DFT results

strontium platinum tin arsenide SrPt<sub>2</sub>SnAs (P2<sub>1</sub>/m), (010) slab, 6.7 Å thick film | r²SCAN | E<sub>vac</sub> − E<sub>F</sub> 3.87 eV
Cu<sub>3</sub>SbTe<sub>4</sub> (Pmn2<sub>1</sub>) | BEEF-vdW | calculated band gap E<sub>g</sub> 0.00 eV
platinum sulfide PtS<sub>2</sub> (P6<sub>3</sub>mc), freestanding sheet, 4-layer | rev-vdW-DF2 (remark: doubtful) | ionization energy 6.07 eV
Ti<sub>2</sub>Zr<sub>2</sub>Se<sub>7</sub>Te (Pm) | r2SCAN+rVV10 | calculated band gap E<sub>g</sub> 0.00 eV